Computed values

Al4SbAs3 (space group Amm2) by PBEsol+D3(BJ) (remark: doubtful) → average electron effective mass 0.14 m_0